DFT results

compound & space group & method & shear modulus [GPa] & Young's modulus [GPa] & Poisson ratio & density [g/cm³] & hydrostatic bulk modulus [GPa] & universal anisotropy index \\
\hline
MgTiZn₂ & P4/mmm, #123 & DFT (r2SCAN) & 51.6 & 130 & 0.26 & 5.28 & 88.2 & 3.4 \\